Calculated properties

Compound & Symmetry & System & Theory & Remark & Result \\
\hline
orthorhombic magnesium zinc oxide (MgZnO$_2$) & Pmc2$_1$ & Bi at the Zn position ($\mathrm{Bi_{Zn}}$), alloy with an ordered atomic arrangement & HSE06 + a hydrogenic model with r2SCAN's band mass & spin-orbit coupling matters here, and is left out; the host's gap may be too narrow & (+1/0) CTL above the VBM 3.78 eV; (+1/0) CTL below the CBM 0.08 eV \\
monoclinic ZrO$_2$ & - & N at the O position ($\mathrm{N_{O}}$), O site in a shell of 3 Zr, mean radius 2.09 Å, charge states +2 and +1 with net moments of 1 μB and 0 μB respectively, the +1 state being metastable & DD-r2SCAN & it has rearranged away from the named sites; one charge is never the lowest (negative U) & (+2/+1) CTL above the VBM 2.59 eV; (+2/+1) CTL below the CBM 3.42 eV \\
anatase (TiO$_2$) & - & Co at the Ti position ($\mathrm{Co_{Ti}}$), total magnetic moment 3 μB for q = +2 and 2 μB for q = +1, metastable configuration at q = +2 & r²SCAN & the same atoms are lower as another defect; the host itself traps this carrier about as well; this method missed its lab check & (+2/+1) CTL above the VBM 0.08 eV; (+2/+1) CTL below the CBM 2.44 eV \\
ferroelectric LiTaO3 & R3c & Er on Ta's site & HSE & a charge may not be stable; the host's gap is unsure; 4f levels left out & (+4/+3) CTL above the VBM 0.23 eV; (+4/+3) CTL below the CBM 5.20 eV \\
zirconium interstitial in hydrogenated SiCN glass, 39 at.% hydrogen & - & average of the lowest-energy sites of the cells & r²SCAN & not checked against measurements; the glass is a bond-switching model & (+2/+1) CTL above the VBM 0.79 eV; (+1/0) CTL above the VBM 1.24 eV \\
rutile GeO$_2$ & - & interstitial Mn ($\mathrm{Mn_{i}}$) & r2SCAN with HSE06 band edges & a lower state may be missing; less sure for a partly filled d or f shell; the host's gap may be too narrow & (+2/+1) CTL above the VBM 2.84 eV; (+2/+1) CTL below the CBM 0.91 eV \\
alpha-quartz SiO$_2$ & - & Ge–B defect pair ($\mathrm{Ge_{Si}}$–$\mathrm{B_{Si}}$), net spin moment: 1 μB for charge 0, 0 μB for charge -1 & DD-r2SCAN & - & (0/-1) CTL above the VBM 3.80 eV; (0/-1) CTL below the CBM 6.78 eV \\
cubic BN & - & Si–S defect pair ($\mathrm{Si_{B}}$–$\mathrm{S_{N}}$), lowest-energy configuration for each charge state & DD-r2SCAN & the pair may not be bound; not checked against measurements & (+2/+1) CTL above the VBM 4.69 eV; pressure coefficient of ε(+2/+1) − E$_V$ 1 meV/GPa; pressure coefficient of the depth of the (+2/+1) charge transition level below the conduction band edge 3 meV/GPa \\
monoclinic indium gallium zinc oxide (InGaZnO$_4$) & P2/m & O–Hf defect pair ($\mathrm{O_{i}}$–$\mathrm{Hf_{In}}$), cation-ordered structure, In site coordinated by 6 O, average distance 2.19 Å, total magnetic moment 1 μB for q = 0 and 0 μB for q = -1 & HSE & one charge is never the lowest (negative U) & (0/-1) CTL above the VBM 2.31 eV; (0/-1) CTL below the CBM 0.71 eV \\
zinc selenide (ZnSe) & - & Pb at the Zn position ($\mathrm{Pb_{Zn}}$) & r2SCAN with HSE06 band edges & spin-orbit coupling matters here, and is left out; the host's gap may be too narrow & (+2/+1) CTL above the VBM 0.36 eV; (+2/+1) CTL below the CBM 2.06 eV; (+1/0) CTL above the VBM 0.96 eV; (+1/0) CTL below the CBM 1.46 eV \\
substitutional defect Lu_Mo in an unsupported 2H-MoS$_2$ sheet one monolayer thick & - & - & rev-vdW-DF2 & such values missed their lab check & (+1/0) CTL above the VBM -0.15 eV; (+1/0) CTL below the CBM 1.88 eV; ε(+1/0) vs. vacuum -6.31 eV; (0/-1) CTL above the VBM 0.67 eV; (0/-1) CTL below the CBM 1.06 eV; ε(0/-1) vs. vacuum -5.49 eV \\
zinc oxide (ZnO) & - & Te at the O position ($\mathrm{Te_{O}}$), net spin moment: 1 μB for charge +1, 0 μB for charge 0 & r²SCAN & this method missed its lab check & (+1/0) CTL above the VBM 0.17 eV; (+1/0) CTL below the CBM 1.08 eV \\
cubic magnesium zinc selenide (MgZn$_3$Se$_4$) & P$\bar{4}$3m & Ta at the Zn position ($\mathrm{Ta_{Zn}}$), alloy with an ordered atomic arrangement & G0W0@r2SCAN + r2SCAN relaxation energies & spin-orbit coupling matters here, and is left out; less sure for a partly filled d or f shell; an unsure finite-size correction; the host's gap may be too narrow; not converged with the cell's size; not checked against measurements & (+3/+2) CTL above the VBM 0.88 eV \\
cubic indium aluminum arsenide (InAl$_3$As$_4$) & P$\bar{4}$3m & Be at the Al position ($\mathrm{Be_{Al}}$), alloy with an ordered atomic arrangement & DD-RSH-CAM + a hydrogenic model with r2SCAN's band mass & this method missed its lab check & (0/-1) CTL above the VBM 0.09 eV; (0/-1) CTL below the CBM 2.17 eV \\
monoclinic HfO$_2$ & P2$_1$/c & vacancy–Al defect pair ($\mathrm{v_{O}}$–$\mathrm{Al_{Hf}}$), O site surrounded by 3 Hf atoms averaging 2.08 Å away, m$_{tot}$(q = +1) = 0 μB, m$_{tot}$(q = 0) = 1 μB & r²SCAN & this method missed its lab check & (+1/0) CTL above the VBM 3.48 eV; (+1/0) CTL below the CBM 1.11 eV \\
Ga7AlAs8 & F-43m & Sn on Al's site, an ordered alloy & DD-RSH-CAM + a hydrogenic model with r2SCAN's band mass & spin-orbit coupling matters here, and is left out; this method missed its lab check & (+1/0) CTL above the VBM 1.71 eV; (+1/0) CTL below the CBM 0.00 eV \\